LAK on r2SCAN geometries predicts that an O atom (bonded to 1 Ga and 2 Zn; 3.19 Å from the defect) at an O vacancy holding one H (charge +1; as H on metal; the missing O was bonded to 1 In, 1 Ga and 1 Zn; nearest metals Ga at 2.0 Å, Zn at 2.0 Å, In at 2.5 Å, Zn at 3.2 Å and In at 3.4 Å) in InGaZnO4 in the amorphous phase (remark: such values missed their lab check; a learned potential made the glass) has a ¹⁷O quadrupolar coupling constant C_Q of 4.99 MHz.